Simulation summary

Formula	Space group	System	Theory	Remark	Result
BiSnSbSe₄	-	atomically thin sheet	HSE06@PBE	-	calculated electronic band gap 0.72 eV
cubic Laves phase Al₂Lu	Fd3̄m, #227	-	DFT (PBEsol)	-	enthalpy of formation -0.50 eV/atom
L12 Pt3Ni	Pm-3m	-	DFT (PBEsol)	doubtful	net spin moment 0.31 Bohr magnetons per atom
Cr₂YLaO₆	R3, #146	-	DFT (PBE)	-	largest single-site spin moment (m_max) 2.526 μ_B
SnSi₃	Fmm2, #42	+1% uniaxial strain along [001]	GFN1-xTB (tight binding)	-	wavenumber of the lowest-lying optical phonon at the Brillouin zone centre (negative if imaginary) 75.86 cm-1
InPN₂	Pmmn, #59	-	rev-vdW-DF2	-	mean atomic volume 15.8 Å^3/atom
GaS	-	atomically thin sheet, on the lattice of GaSe	DFT (PBEsol)	-	calculated electronic band gap 1.54 eV
Zn₂CdSe₃	P3m1, #156	-	DFT (PBEsol)	-	calculated direct gap E_g,dir 0.716 eV
TlCaCl3	Pm-3m	-	DFT-LDA	-	Hill-averaged shear modulus G_H 13.71 GPa; Hill Young's modulus E_H 36.40 GPa; elastic stiffness constant C11 81.46 GPa; elastic stiffness constant C12 11.95 GPa; elastic stiffness constant C44 6.49 GPa
InCuO₂	P4mm, #99	-	AM05	doubtful	enthalpy of formation -0.74 eV/atom
InScN₂	P3m1, #156	-	PET-MAD-S 1.6 (machine-learned potential)	without LO-TO splitting	highest Γ-point phonon frequency 556 cm-1
TiHf2NbO8	Cmm2	-	DFT-LDA	-	enthalpy of formation -3.54 eV/atom